[DFT (r2SCAN)] S substituting for Si at the coincidence interface of tetragonal MoSi2(110) with Ti(0001), one impurity atom per 0.71 nm², near-coincidence match of 4:9 surface cells, in-plane rotation 0.1°, misfit accommodated by straining the titanium 2.8% and 2.5% (remark: this method missed its lab check; an idealized interface, with no sites tried inside the Ti; a lower structure may exist; a lower, rearranged form isn't counted; the conductor would break within itself first): change in Griffith work of interfacial separation per solute atom (Rice-Wang, negative if embrittling), solute on the titanium fracture surface = -2.48 eV, W_sep(segregated) − W_sep(clean), solute on the Ti free surface = -0.56 J m-2